DFT results

formula, case, method, remark, result
gas-phase reaction AlMe2(NHEt) → AlHMe2 + HN=CHMe, -, ωB97M-V//PBE0-D3(BJ), not checked against measurements; the saddle lies below the separated products, one-step enthalpy of the transition state relative to the reactants at 298 K 145.8 kJ/mol; Gibbs free energy of activation at 298 K and 1 bar (one step) 151 kJ/mol; Gibbs free energy of activation at 500 K and 1 bar (one step) 153 kJ/mol; Gibbs free energy of activation at 700 K and 1 bar (one step) 154 kJ/mol
gas-phase reaction Ru(C2H5)Cp(CO)2 + SiH(OSiH3)3 → Ru(Si(OSiH3)3)Cp(CO)2 + C2H6, second reactant: a molecular model of a hydride; surface modeled: silica, PBE0-D3(BJ)//ωB97X-D3(BJ), "not checked against measurements; part of the path wasn't followed, so the barrier may be higher; a far lower saddle may exist", H(TS) − H(separated reactants) at 298 K on the singlet (S = 0) surface 101.2 kJ/mol
gas-phase reaction Cr(iPr-amd)3 + H2O → Cr(OH)(iPr-amd)2 + HiPr-amd, "iPr-amd: N,N'-diisopropylacetamidinato", PBE0-D3(BJ), not checked against measurements; the saddle lies below the separated products; the barrier from the reactants' complex may be much higher, "one-step enthalpic barrier at 298 K, measured from the isolated reactants 48.8 kJ/mol; activation entropy at 298 K and 1 bar for a single step, relative to separated reactants -171 J/(mol K)"
the gas-phase reaction Ti(NMe2)3(OEt) → Ti(NMe2)3(OH) + C2H4, -, ωB97M(2)//PBE0-D3(BJ), not checked against measurements, one-step enthalpy of the transition state relative to the reactants at 298 K 271.1 kJ/mol
gas-phase reaction MoOF4 + cyclo[OSiH2OSiH2] → MoO(OSiH2OSiH2F)F3, second reactant: a molecular model of a siloxane ring of two Si; surface modeled: silica, PBE0-D3(BJ)//ωB97X-D3(BJ), not checked against measurements, H(TS) − H(separated reactants) at 298 K on the singlet (S = 0) surface -25.9 kJ/mol
gas-phase reaction HfCl4 + Si(OH)(NH2)3 → Hf(OSi(NH2)3)Cl3 + HCl, second reactant: a molecular model of a silanol on nitride; surface modeled: silicon nitride, PW6B95-D3(BJ)//ωB97X-D3(BJ), "not checked against measurements; the saddle lies below the separated products; another of the model's groups binds in the highest saddle, which may lie too low", H(TS) − H(separated reactants) at 298 K on the singlet (S = 0) surface -51.6 kJ/mol
gas-phase reaction Ir(EtCp)(C2H4)2 + NH3 → Ir(NH2)(C2H4)2 + EtCpH, -, ωB97M(2)//PBE0-D3(BJ), not checked against measurements; the saddle lies below the separated products; the barrier from the reactants' complex may be much higher, "one-step enthalpic barrier at 298 K, measured from the isolated reactants 173.0 kJ/mol"
abstraction TiF4(g) + SiH3(g) → TiF3(g) + SiH3F(g), -, PW6B95-D3(BJ)//ωB97X-D3(BJ), the same calculation in ωB97M-V missed its lab check on activation energies, "Δ‡H at 298 K (doublet PES, referenced to separated reactants) 16.6 kJ/mol"